Cu3Mo2O9 in Pnma by r2SCAN+U -> calculated smallest direct band-gap energy E_g,dir 2.13 eV, calculated band gap in the presence of spin-orbit coupling 2.10 eV
Bi12OsO20 in I23 by HSE06 -> calculated smallest direct band-gap energy E_g,dir 1.44 eV